Calculated properties

We ran PBEsol on the (010) surface of CoPuC$_2$ (space group Amm2) (4.5 Å film) and found that its mean distance to the closest neighbouring atom is 1.755 angstrom, its geometric slab thickness excluding atomic radii is 3.264 angstrom and its shortest interatomic contact is 1.378 angstrom.
When the (101) surface of Ba$_4$AsP (space group P4/mmm) (4.4 Å film) is calculated with r²SCAN, the mean distance to the closest neighbouring atom is 3.379 angstrom, the geometric slab thickness excluding atomic radii is 2.680 angstrom and the shortest interatomic contact is 3.344 angstrom.
We ran r²SCAN on the (100) surface of NiCuSrP$_2$ (space group I$\bar{4}$m2) (12.0 Å film) and found that its mean distance to the closest neighbouring atom is 2.435 angstrom, its geometric slab thickness excluding atomic radii is 10.29 angstrom and its shortest interatomic contact is 2.204 angstrom.
We ran HSE06 on the (010) surface of FeBi2HfO6 (space group P21/c) (12.0 Å film) and found that its mean distance to the closest neighbouring atom is 2.053 angstrom, its geometric slab thickness excluding atomic radii is 11.27 angstrom and its shortest interatomic contact is 1.905 angstrom.
When the (001) surface of V3W (space group Cmcm) (6.4 Å film) is calculated with r²SCAN, the mean distance to the closest neighbouring atom is 2.574 angstrom, the geometric slab thickness excluding atomic radii is 4.243 angstrom and the shortest interatomic contact is 2.557 angstrom.
When a sheet of Zr3S5Te (space group P31m) (2 layers) is calculated with HSE06+D3, the mean distance to the closest neighbouring atom is 2.593 angstrom, the thickness d from the bottommost to the topmost atom is 9.691 angstrom and the mean interlayer d-spacing is 6.382 angstrom.
We ran PBEsol on the (001) surface of PtCu5Zn6 (space group Immm) (17.2 Å film) and found that its mean distance to the closest neighbouring atom is 2.536 angstrom, its geometric slab thickness excluding atomic radii is 15.38 angstrom and its shortest interatomic contact is 2.490 angstrom.
When the (110) surface of WTa$_3$HfC$_5$ (space group I4mm) (6.7 Å film) is calculated with r²SCAN, the mean distance to the closest neighbouring atom is 2.153 angstrom, the geometric slab thickness excluding atomic radii is 4.631 angstrom and the shortest interatomic contact is 1.997 angstrom.
We ran r²SCAN on the (10-10) surface of Sc4Ag2InAl (space group R-3m) (7.0 Å film) and found that its mean distance to the closest neighbouring atom is 2.842 angstrom, its geometric slab thickness excluding atomic radii is 5.674 angstrom and its shortest interatomic contact is 2.701 angstrom.
When the (110) surface of ScTe (scandium monotelluride) (space group P4/nmm) (8.4 Å film) is calculated with r²SCAN, the mean distance to the closest neighbouring atom is 2.820 angstrom, the geometric slab thickness excluding atomic radii is 6.177 angstrom and the shortest interatomic contact is 2.741 angstrom.
We ran r²SCAN on the (101) surface of W$_4$VSi$_3$ (space group I4/mcm) (10.7 Å film) and found that its mean distance to the closest neighbouring atom is 2.507 angstrom, its geometric slab thickness excluding atomic radii is 9.404 angstrom and its shortest interatomic contact is 2.441 angstrom.
When the (101) surface of BiZr (space group P4/nmm) (13.4 Å film) is calculated with r²SCAN, the mean distance to the closest neighbouring atom is 2.928 angstrom, the geometric slab thickness excluding atomic radii is 11.71 angstrom and the shortest interatomic contact is 2.756 angstrom.
When the (101) surface of La5In3 (space group I4/mcm) (5.5 Å film) is calculated with r²SCAN, the mean distance to the closest neighbouring atom is 3.215 angstrom, the geometric slab thickness excluding atomic radii is 4.026 angstrom and the shortest interatomic contact is 3.031 angstrom.
We ran r²SCAN on the (001) surface of In$_2$Ba$_4$O (space group I4$_1$/amd) (22.8 Å film) and found that its mean distance to the closest neighbouring atom is 2.963 angstrom, its geometric slab thickness excluding atomic radii is 21.02 angstrom and its shortest interatomic contact is 2.680 angstrom.
When the (110) surface of SnAg$_4$La$_5$ (space group P4/mmm) (10.5 Å film) is calculated with r²SCAN, the mean distance to the closest neighbouring atom is 3.165 angstrom, the geometric slab thickness excluding atomic radii is 9.053 angstrom and the shortest interatomic contact is 3.115 angstrom.
When the (001) surface of AuSrP (space group P2$_1$3) (9.8 Å film) is calculated with HSE06, the mean distance to the closest neighbouring atom is 2.587 angstrom, the geometric slab thickness excluding atomic radii is 9.252 angstrom and the shortest interatomic contact is 2.330 angstrom.